Task: estimate the PBEsol result for Co6TiSiGe5 [P6mm, No. 183] (-0.75% [0001] uniaxial strain).
Answer: DOS within ~0.4 eV of E_F 0.759 states/eV per atom, maximum local spin moment 0.000 μB, energy difference ΔE with respect to the unstrained lattice 0.794 meV/atom and σ (uniaxial, tension positive) -2.691 GPa

Task: estimate the PBEsol result for the Ti-Pd-Zn compound TiPdZn2 [Fm-3m, No. 225] (+1.6% [110] uniaxial strain).
Answer: ρ 8.364 g/cc, ⟨d_NN⟩ 2.631 Å, minimum first-shell coordination distance d_min of Zn 2.631 Å, distance from zinc to the furthest atom in its first coordination sphere 2.648 Å and mean transverse normal strain -0.547 %

Task: estimate the PET-MAD-S 1.6 (machine-learned potential) result for SiGe7 [P3m1].
Answer: enthalpy of formation 0.0 eV atom⁻¹

Q: What does GFN1-xTB (tight binding) give for TaWMo2Se8 [P3m1] (-2% biaxial strain in the (0001) plane)?
A: The volume is 19 Å^3/atom.